First-principles data

| Formula | Case | Method | Remark | Result |
|---|---|---|---|---|
| wurtzite CoO(0001) with 5.7 bridging OH per nm² (a model of cobalt's native oxide) | reaction MoCl5 → MoCl4* + Cl* at a full inhibitor layer of butylphosphonic acid (bound by BuPO3H2 → PC4H10O3* + H*; 2.8 per nm²), 1.40 nm² cell, gas at 10 Pa | transition-state theory on HSE06-D3(BJ)//r2SCAN+rVV10 | not checked against measurements; from a constrained structure, not a true saddle; with estimated vibrations | log10 of the rate constant from the adsorbed state in s⁻¹ at 400 °C 3.4 |
| amorphous SiO<sub>2</sub> dried to 1.4 free OH per nm², with strained Si atoms exposed | reaction O-H* + Ru(tmm)(CO)3 → O-Ru(CO)3(tmm·H)* (Ru(tmm)(CO)3 = tricarbonyl(trimethylenemethane)ruthenium) at a full inhibitor layer of (dimethylamino)trimethylsilane (bound by SiMe3(NMe2) → SiC3H9* + C2H6N*; 0.7 per nm²), 1.45 nm² cell | r2SCAN+rVV10 | not checked against measurements; one patch of a glass that a learned potential made; the slab has a lower form | apparent activation energy relative to the separated reactants 0.45 eV; barrier height measured from the adsorbed state 1.20 eV; inhibitor-induced shift in transition-state energy (inhibited minus uninhibited surface, each at its best site) 0.23 eV; reaction energy before product desorption, relative to the separated reactants -0.77 eV |
| amorphous HfO2 with 6.7 OH per nm² | reaction O-H* + HfI4 → O-HfI3* + HI at a full inhibitor layer of (dimethylamino)trimethylsilane (bound by SiMe3(NMe2) + H* → SiC3H9* + C2H7N; 2.5 per nm²), 1.19 nm² cell, gas at 10 Pa | transition-state theory on ωB97M-V//r2SCAN+rVV10 | not checked against measurements; one patch of a glass that a learned potential made; with estimated vibrations | activation energy of the reaction from the adsorbed state, from the local Arrhenius slope at 250 °C 1.47 eV; log10 of the reverse rate constant in s⁻¹ at 250 °C -0.3; Arrhenius activation energy of the gaseous product's desorption step, 250 °C 0.31 eV; common logarithm of k<sub>des</sub> in s⁻¹ for the volatile product at 250 °C 12.5; log10 of the reaction probability per surface collision at 250 °C -5.2 |
| TiN(111) slab with NH groups filling all the positions that would continue the N sublattice | reaction N-H* + Hf(OtBu)4 → N-Hf(OtBu)3* + tBuOH (Hf(OtBu)4 = tetrakis(tert-butoxo)hafnium), 1.47 nm² cell | r2SCAN+rVV10 | this method missed its lab check on barriers; the saddle covers only part of the step | barrier height measured from the adsorbed state 0.81 eV; apparent activation energy relative to the separated reactants -0.25 eV |
| Ru(0001) (clean surface) | reaction Hf(NMe2)4 → C8H23HfN4* + H* (by C-H scission; Hf(NMe2)4 = tetrakis(dimethylamido)hafnium) at a full inhibitor layer of 1-octanethiol (bound by OctSH → C8H17S* + ½ H2; 5.7 per nm²), 1.57 nm² cell | r2SCAN+rVV10 | not checked against measurements; a structure isn't fully relaxed; from a constrained structure, not a true saddle; the inhibitors move aside, over an unknown barrier | apparent activation energy relative to the separated reactants 4.87 eV; barrier height measured from the adsorbed state 5.37 eV; inhibitor-induced shift in transition-state energy (inhibited minus uninhibited surface, each at its best site) 8.44 eV |
| Cu(111) (clean surface) | reaction HfCp2Me2 → Hf(C5H5)2Me* + Me* (HfCp2Me2 = bis(cyclopentadienyl)dimethylhafnium) at a full inhibitor layer of 3-hexyne (bound by hexyne → C6H9* + ½ H2; 2.7 per nm²), 1.48 nm² cell | rev-vdW-DF2//r2SCAN+rVV10 | not checked against measurements; from a constrained structure, not a true saddle; the inhibitors move aside, over an unknown barrier | apparent activation energy relative to the separated reactants 1.15 eV; barrier height measured from the adsorbed state 1.65 eV; inhibitor-induced shift in transition-state energy (inhibited minus uninhibited surface, each at its best site) 1.13 eV |
| Si(100)-(2×1), with one H on each dimer atom, carrying the product of RuO4 → RuO3* + O* (with further changes of bonds, opening one of the surface's Si-Si bonds, with one of its O inserted into a bond of the surface) | reaction RuO(μ-O)2* + H2 → RuH(OH)(μ-O)2*, 1.18 nm² cell | r2SCAN+rVV10 | not checked against measurements; its electronic state is in doubt; the precursor's own reaction is doubtful; the reference surface relaxed to a lower form; the surface rearranged as it relaxed | barrier height measured from the adsorbed state 0.15 eV; apparent activation energy relative to the separated reactants 0.08 eV; max ΔE‡ from a minimum on the path 1.22 eV |
| Mo(110) (clean surface) | reaction Mo(CO)6 → Mo(CO)5* + CO* at a full inhibitor layer of butanethiol (bound by BuSH → C4H9S* + ½ H2; 5.9 per nm²), 1.54 nm² cell, gas at 10 Pa | transition-state theory on r2SCAN+rVV10 | not checked against measurements; a higher saddle may lie on the way; from a constrained structure, not a true saddle; the inhibitors move aside, over an unknown barrier; the top is only an upper limit; the top may be a constrained point on the way into the layer; with estimated vibrations | activation energy of the reaction from the adsorbed state, from the local Arrhenius slope at 250 °C 1.61 eV; log10 of the rate constant from the adsorbed state in s⁻¹ at 250 °C -5.2; log10 of the reaction probability per surface collision at 250 °C -18.9 |
| pristine Si–Co–Si trilayer-terminated CoSi<sub>2</sub>(111) | reaction MoCl5 → MoCl4* + Cl* at a full inhibitor layer of (dimethylamino)trimethylsilane (bound by SiMe3(NMe2) → SiC5H14N* + H*; 2.7 per nm²), 1.10 nm² cell | r2SCAN+rVV10 | includes a rearrangement of the surface; other bonds change too; the inhibitors move aside, over an unknown barrier | interatomic distance between the reacting molybdenum and chlorine atoms at the transition state 3.51 Å; interatomic distance between the reacting molybdenum and silicon atoms at the transition state 5.61 Å; interatomic distance between the reacting chlorine and silicon atoms at the transition state 2.15 Å |
| W(110) (clean surface) | reaction MoCl5 → MoCl5* (between the inhibitors) at a full inhibitor layer of FC6H4NH2 (bound by FC6H4NH2 → C6H5NF* + ½ H2; 2.7 per nm²), 1.48 nm² cell | optB88-vdW//r2SCAN+rVV10 | not checked against measurements; the adsorbed precursor is ionized, so this holds only at about one per cell; the inhibitors move aside, over an unknown barrier; the top may be a constrained point on the way into the layer | barrier height measured from the adsorbed state 2.13 eV |
| Si<sub>0.5</sub>Ge<sub>0.5</sub>(100) surface in which each Si–Ge dimer has OH on Si and H on Ge, with the OH alternating between the two sides of the row | reaction MoO2Cl2 → MoO2Cl* + Cl* (opening one of the surface's Si-Ge bonds), 1.22 nm² cell | HSE06-D3(BJ)//r2SCAN+rVV10 | not checked against measurements; a structure isn't fully relaxed; its electronic state is in doubt; one random arrangement of the alloy; other bonds change too | reaction energy before product desorption, relative to the separated reactants -1.01 eV |
| bare C54-TiSi2(001) | reaction Hf(NMe2)4 → C8H23HfN4* + H* (by C-H scission; Hf(NMe2)4 = tetrakis(dimethylamido)hafnium) at a full inhibitor layer of 3-hexyne (bound by hexyne → C6H9* + H*; 2.6 per nm²), 1.57 nm² cell, gas at 10 Pa | transition-state theory on optB88-vdW//r2SCAN+rVV10 | not checked against measurements; a product has no bond to the surface, and might desorb; the slab has a lower form; with estimated vibrations | log10 of the reverse rate constant in s⁻¹ at 250 °C 10.9 |
| amorphous WO3 with 4.1 OH per nm² (a model of tungsten's native oxide), carrying the product of O-H* + Ru(EtCp)(dmpd) → O-Ru(EtCp)* + Hdmpd | reaction Ru(EtCp)* + H2 → RuH(EtCp)* + H* (with that H on an atom that held the fragment), 1.46 nm² cell | HSE06-D3(BJ)//r2SCAN+rVV10 | not checked against measurements; its electronic state is in doubt; one patch of a glass that a learned potential made; the adsorbed and transition states count from slightly different forms of the surface; the precursor's own reaction is doubtful; the reference surface relaxed to a lower form | barrier height measured from the adsorbed state 1.46 eV |
| bare cubic TaN(100), distorted | reaction HfCpCl3 → Hf(C5H5)Cl2* + Cl* (HfCpCl3 = trichloro(cyclopentadienyl)hafnium), 1.54 nm² cell | r2SCAN+rVV10 | this method missed its lab check on barriers; a structure isn't fully relaxed; the ideal slab's distortion is peculiar to this cell | apparent activation energy relative to the separated reactants -2.59 eV |
| OH-terminated amorphous Al<sub>2</sub>O<sub>3</sub> (7.2 OH nm⁻²) | reaction O-H* + Hf(OiPr)4 → O-Hf(OiPr)3* + iPrOH (Hf(OiPr)4 = tetraisopropoxohafnium), 2.22 nm² cell, gas at 10 Pa | transition-state theory on optB88-vdW//r2SCAN+rVV10 | r2SCAN+rVV10 missed its lab check on sticking probabilities; a lower path may exist; one patch of a glass that a learned potential made; the slab has a lower form | log10 of the reverse rate constant in s⁻¹ at 250 °C 8.9 |
| β-Si3N4(0001) with 6.0 OH and 6.0 NH per nm², carrying the product of O-H* + Mo(C6H6)2 → O-Mo(C6H6)(C6H6·H)* | reaction Mo(C6H6)(C6H6·H)* + H2 → Mo(C6H6·H)(H2)* + C6H6 (with the co-reactant's H-H bond parted), 1.50 nm² cell | HSE06-D3(BJ)//r2SCAN+rVV10 | not checked against measurements; a lower path may exist; a structure isn't fully relaxed; its electronic state is in doubt; the saddle may be that of another motion; the slab has a lower form | barrier height measured from the adsorbed state 0.83 eV; apparent activation energy relative to the separated reactants 0.74 eV |